We ran DFT-PBEsol on CuRuAl2 (P4/mmm) (3 + 3 superlattice) and found that its energy of formation is -0.4 eV per atom. When ZnSiSb2 (I-42d) is calculated with DFT (r2SCAN), the energy of formation is 0.0 eV per atom. When AlCrV2 (P42/mmc, no. 131) is calculated with PET-OMat-S (machine-learned potential), the energy of formation is -0.1 eV per atom. We ran hybrid DFT (HSE06) on LaO8Ta2Y (P2/c, no. 13) (superlattice with 2/2 periodicity) and found that its energy of formation is -3.4 eV per atom. When Ni4AlGaSi2Ge4 (P1) (2 + 2 superlattice) is calculated with hybrid DFT (HSE06) (remark: doubtful: it includes the strain energy of another functional's geometry), the energy of formation is -0.3 eV per atom. When Cu3In (Pm-3m, no. 221) is calculated with MACE-MPA-0 (machine-learned potential), the energy of formation is 0.0 eV per atom. We ran MACE-MPA-0 (machine-learned potential) on BaCu2In2Mg4Sr (P4mm, no. 99) (superlattice with 1/1 periodicity) and found that its energy of formation is -0.2 eV per atom. When W2CoNi (I4/mmm) is calculated with hybrid DFT (HSE06) (remark: doubtful: it includes the strain energy of another functional's geometry), the energy of formation is 0.2 eV per atom. We ran rSCAN on chalcopyrite-type CuN2P (remark: doubtful: it includes the strain energy of another functional's geometry) and found that its energy of formation is -0.2 eV per atom. We ran DFT-PBEsol on Ti2Pd2SiGe (Pmn21) and found that its energy of formation is -0.9 eV per atom. When Cu4GeS6Ti (Cm, no. 8) is calculated with DFT-PBEsol, the energy of formation is -0.6 eV per atom. When CrIrNi (P21/m, no. 11) is calculated with MACE-MPA-0 (machine-learned potential), the energy of formation is -0.1 eV per atom. When Mo3Rh (Pm-3n, no. 223) is calculated with PET-MAD-S 1.6 (machine-learned potential), the energy of formation is 0.0 eV per atom. We ran DFT-PBEsol on ordered RuSi0.5Ge0.5 (Fm-3m, no. 225) (superlattice with 1/1 periodicity) and found that its energy of formation is -0.5 eV per atom. When CoIr2NiSc4 (R-3m, no. 166) (superlattice with 2/2 periodicity) is calculated with MACE-MPA-0 (machine-learned potential), the energy of formation is -0.8 eV per atom. We ran DFT (r2SCAN) on Ba3Ca4Sn4Sr (Pm, no. 6) and found that its energy of formation is -0.8 eV per atom. We ran RPA@r2SCAN on delta′-NbN (P63/mmc) and found that its energy of formation is -1.2 eV per atom. As measured, NbN (phase not stated) has a formation enthalpy of -237.42 kJ/mol (298 K). When CrN4WZn2 (P3m1, no. 156) (superlattice with 1/1 periodicity) is calculated with PET-OMat-S (machine-learned potential), the energy of formation is -0.2 eV per atom. When AuPd2Sn (Fm-3m, no. 225) is calculated with RPA@r2SCAN, the energy of formation is -0.4 eV per atom. When Mn2Ta4VW (P4/mmm, no. 123) (superlattice with 1/1 periodicity) is calculated with SevenNet-0 (machine-learned potential), the energy of formation is -0.2 eV per atom. We ran RPA@r2SCAN on MoTiV2 (Immm, no. 71) and found that its energy of formation is 0.0 eV per atom. We ran PET-OMat-S (machine-learned potential) on CdHgSe2Te4Zn4 (C222, no. 21) (superlattice with 1/1 periodicity) and found that its energy of formation is -0.3 eV per atom. We ran rev-vdW-DF2 on AgAuF4 (Pmmn, no. 59) (superlattice with 2/2 periodicity) and found that its energy of formation is -1.0 eV per atom. When Br2ClCsGe (P4mm, no. 99) is calculated with DFT (r2SCAN) (remark: doubtful: it includes the strain energy of another functional's geometry), the energy of formation is -1.4 eV per atom. We ran DFT-PBEsol on Co4PtW (F-43m, no. 216) and found that its energy of formation is -0.1 eV per atom. We ran DFT (LDA) on BiK2S2SbTe2 (Pm, no. 6) (superlattice with 1/1 periodicity) (remark: doubtful: it includes the strain energy of another functional's geometry) and found that its energy of formation is -0.7 eV per atom. When Co2Ga3Pt (P4/mmm, no. 123) is calculated with r2SCAN-L (remark: doubtful: it includes the strain energy of another functional's geometry), the energy of formation is -0.3 eV per atom. When Ti2CrWMn2 (P4mm) (1 + 1 superlattice) is calculated with SCAN (remark: doubtful: the reference from which the result counts may be unsound), the energy of formation is -0.1 eV per atom. We ran SevenNet-0 (machine-learned potential) on AuBaCdMg2 (I4mm, no. 107) (remark: doubtful: it relaxed to a cell whose proportions differ from the given one's by over 8%) and found that its energy of formation is -0.4 eV per atom. When AuCdTi2 (Pmm2, no. 25) (superlattice with 3/3 periodicity) is calculated with MACE-MPA-0 (machine-learned potential), the energy of formation is -0.2 eV per atom. When CoNbTa (P4/mbm, no. 127) (superlattice with 1/1 periodicity) is calculated with r2SCAN+rVV10 (remark: doubtful: it includes the strain energy of another functional's geometry), the energy of formation is -0.1 eV per atom. When BiIn4 (P-3m1, no. 164) is calculated with MACE-MPA-0 (machine-learned potential), the energy of formation is 0.0 eV per atom.